First-principles data

| compound | space group | system | functional | remark | result |
|---|---|---|---|---|---|
| PrSiS3 | P21/c | - | r²SCAN | - | density ρ 3.84 g/cc; energy relative to the most stable decomposition products 12 meV/atom |
| LuN | Fm-3m | - | r²SCAN | - | bulk modulus B_0 186 GPa |
| SnZrSrBaO6 | F-43m | - | r²SCAN | - | E_form -3.03 eV/atom |
| LaSbS | P4/nmm | no spin | r2SCAN+rVV10 | - | density ρ 6.17 g/cc; cohesive energy per atom 5.21 eV/atom; DOS at E_F 0.089 per eV per atom |
| MnFe6Ga6 | R-3m | - | r²SCAN | - | E_form 0.07 eV/atom |
| Al35WAs18P18 | Pm | - | r2SCANh | - | E_form -0.65 eV/atom |
| Zr4BN3 | Pm-3m | neutral N vacancy, N-rich | r²SCAN | - | defect formation energy 3.76 eV |
| Na2ICl | R-3m | - | HSE06 | - | calculated smallest valence-to-conduction band separation at the same k-point 4.26 eV |
| V16Ti7CoO32 | I-42m | - | r2SCAN+U | the magnetic order is undecided | max. atomic moment 2.47 μB; magnetisation μ_0M 0.06 T; absolute spin polarisation at the Fermi level 0.00 %; ferromagnetic stabilization energy relative to the lowest competing magnetic order -172 meV per magnetic atom |
| AgPrAsP | Pnma | - | r2SCAN+rVV10 | - | E_form -0.91 eV/atom |
| CoGe2 | Cmce | (111)-oriented surface, no spin | r²SCAN | - | workfunction 4.63 eV |
| Ni3MgSi2 | P63/mmc | - | r²SCAN | - | average energy of a set of vacancies 0.97 eV |